First-principles data

* gas-phase reaction Ti(OMe)3(OSiMe3) → Ti(OMe)3 + OSiMe3: a collision-limit estimate on PBE0-D3(BJ) (remark: not checked against measurements) maximum possible log10 k∞ at 200 °C, k∞ in s⁻¹ -30.1, maximum possible log10 k∞ at 300 °C, k∞ in s⁻¹ -21.3, maximum possible log10 k∞ at 400 °C, k∞ in s⁻¹ -15.1
* amorphous In-Ga-O with In:Ga = 1:2, In atom (with a share of the trapped electrons; neighbours O at 2.13 and 2.17 Å; nearest metal Ga at 2.98 Å; 1.79 Å from the defect) at an O vacancy (charge 0; the missing O was bonded to 2 In and 2 Ga; nearest metals In at 1.8 Å, Ga at 2.1 Å, Ga at 2.1 Å, In at 2.6 Å and Ga at 3.3 Å): r²SCAN ΔSCF (remark: not checked against measurements; a learned potential made the glass) XPS chemical shift ΔE_b of the In 3d level relative to its mean in the defect-free film -0.32 eV
* zircon (ZrSiO4), hydrogen in an interstitial position (H_i), charge 0, spin 1/2, about C1 symmetry, nucleus: O with 1 Si at 1.61 Å and 2 Zr at 2.16 to 2.19 Å, 2.16 Å from the atom with the most spin: DD-PBE0 on HSE06 geometries (remark: this charge is never the stable one; the sign means little, as η is near 1) ¹⁷O C_Q -2.81 MHz
* ferroelectric Pca2_1 ZrO2(001) film sandwiched between Ti-terminated TiN(111) electrodes under short-circuit conditions, 8 cation planes thick, rock-salt TiN strained to fit the film, abrupt single-domain model, polarization counted from cubic fluorite, with 1/2 O added and 1/2 H added for each outermost cation at its top interface, polarized away from the top interface, at the interface that the polarization points away from: r²SCAN+rVV10 (remark: not checked against measurements) interlayer spacing between the last cation layer of the film and the first electrode layer 2.87 Å, electrode rumpling (first atomic layer) 0.19 Å, σ_Bader (electrode half next to the interface) 9.80 e/nm², mean Bader charge q_Bader of the film's outermost H -0.62 e, mean Bader charge q_Bader of the film's outermost O -1.36 e, furthest extent of the film's hydrogen beyond its last cation layer towards the electrode 1.72 Å
* initially bare Rh(111), after adsorbing 1.3 O per nm², 0.75 nm² cell: r²SCAN+rVV10 (remark: from a provisional projection; its electronic state is in doubt; r2SCAN+rVV10's magnetism here may be an artefact) pre-modification mean ICOHP of the Rh-Rh back bonds that survive, at surface Rh that becomes bonded to 1 added O -1.27 eV, final-state average ICOHP of the unbroken back bonds to Rh of surface Rh atoms having 1 added O neighbours -1.09 eV
* CH2CH2I adsorbed on Ru(0001) precovered with 4.9 I per nm², 1.02 nm² cell: rev-vdW-DF2 (remark: an adsorbed state may be short-lived) Bader net charge Q_ads -0.18 e, adsorption-induced work function shift Δφ -0.22 eV, wavenumber of the stiffest harmonic adsorbate mode 3063 cm⁻¹
* amorphous mixed oxide of indium, gallium and zinc in the atomic proportions 2:1:2, O atom (bonded to 1 In, 1 Ga and 1 Zn at 1.88 to 2.03 Å), defect-free, quenched sample 6: HSE06 on r²SCAN geometries (remark: such values missed their lab check; a learned potential made the glass) ¹⁷O quadrupole coupling C_Q (eQV_zz/h) 6.49 MHz
* CuAl2 (I4/mcm), free-standing 1.1 nm thick (100) film, 11 atomic layers, both faces Al-terminated and cut 1.09 Å above the next Al layer, with 3.5 O atoms/nm² adsorbed in an ordered layer on the top face, 300 K, current along [010]: RPBE on rescaled r²SCAN geometries (remark: not checked against measurements; partly reconstructed from the ideal cut) ballistic conductance per unit width for a Fermi level shift of -0.2 eV 7.58 G₀/nm, ballistic conductance per unit width for a Fermi level shift of -0.1 eV 7.16 G₀/nm, ballistic conductance per unit width for a Fermi level shift of +0.1 eV 7.46 G₀/nm, ballistic conductance per unit width for a Fermi level shift of +0.2 eV 7.72 G₀/nm
* VN (No. 187), zinc-on-nitrogen substitution (Zn_N): RPBE on r²SCAN geometries (remark: not checked against measurements; a structure wasn't relaxed in its final electronic state) defect formation energy of dissolved Zn, chemical potentials set by bulk Zn and N2 8.47 eV
* the aqueous conversion of [Ce(C2O4)(OH)(H2O)5]⁺ (square antiprismatic, singlet, ligand bound by 2 carboxyl O) to [CeO(C2HO4)(H2O)4]⁺ (pentagonal bipyramidal, singlet, ligand bound by 2 carboxyl O, protonated at carboxyl O), balanced by liquid water; ligand, in any protonation state: oxalate: LC-ωPBE-D3(BJ)/SMD//B3LYP-D4 with no outer waters (remark: not checked against measurements) change in standard Gibbs free energy at 25 °C -19.4 kJ/mol
* reaction Co(iPr-amd)2* → Co(CH3CH(CH3)NC(CH2)NCH(CH3)CH3)(iPr-amd)* + H* on Si-terminated CoSi2(111) precovered with 4.0 I per nm², 1.49 nm² cell, iPr-amd: N,N'-diisopropylacetamidinate: harmonic transition-state theory on rev-vdW-DF2 (remark: this method missed its lab check on clean surfaces' barriers; may be too fast, as any rise to the separated fragments isn't counted) log10(k_f/s⁻¹) at 200 °C -4.5, log10(k_f/s⁻¹) at 300 °C -1.6, log10(k_f/s⁻¹) at 400 °C 0.3
* a shorted capacitor of tetragonal (P4mm) BaTiO3 (001) on SrO-ended SrRuO3(001) and under Ir(001), 17 cation planes thick, ending in TiO2, cubic perovskite SrRuO3 and fcc Ir strained to fit the film, abrupt single-domain model, polarized away from the top interface, at the interface that the polarization points away from: r²SCAN+rVV10 (remark: not checked against measurements) interfacial O–Ir contact density (O in the film, Ir in the electrode) 12.7 per nm², shortest O(film)–Ir(electrode) distance 2.05 Å, mean contact distance d(O_film–Ir_electrode) 2.05 Å, interfacial Ti–Ir contact density (Ti in the film, Ir in the electrode) 25.4 per nm², shortest Ti(film)–Ir(electrode) distance 2.87 Å, mean contact distance d(Ti_film–Ir_electrode) 2.87 Å